First-principles data

* CsAl2SbTe2 (P-4m2): HSE06 hybrid DFT computed direct band gap 1.74 eV, computed fundamental gap including spin–orbit effects 1.53 eV
* Sc2CoRhGe2 (P2_1/m), (1 0 0) surface plane: r2SCAN meta-GGA E_vac − EF 2.8 eV
* Sr3BrCl5 (C2/m), (0 1 0) surface plane: r2SCAN+rVV10 surface energy per unit area 0.3 J m-2
* BeSiN2 (P41212): HSE06 hybrid DFT computed energy gap 6.4 eV
* Sn(SO4)2 (P2_1/c): r2SCAN meta-GGA bulk modulus B 56 GPa
* La7Nb (Fm-3m), (111) surface: r2SCAN meta-GGA r2SCAN E_ads(CH4, molecular) -0.11 eV
* BaYb4Te5 (R-3m): HSE06 hybrid DFT computed energy gap 0.9 eV
* NaTb2Mg2Zr4B10 (P-3m1): r2SCAN+rVV10 (remark: 4f moments left out) net magnetization 0.0 μB/atom